{"formula": "Hf2AlGe", "sg": "Amm2", "xc": "DFT-PBEsol", "formation energy per atom [eV atom⁻¹]": -0.6}
{"formula": "HgZn2Si3As6", "sg": "Fdd2", "xc": "DD-RSH-CAM with spin-orbit coupling", "theoretical band gap [eV]": 1.6}
{"formula": "SnGe3O8(010)", "sg": "Cmmm", "xc": "DFT-r2SCAN", "surface energy [J m-2]": 1.2}
{"formula": "Ti3Au4C2", "sg": "P63/mmc", "xc": "DFT-r2SCAN", "formation energy per atom [eV atom⁻¹]": -0.6}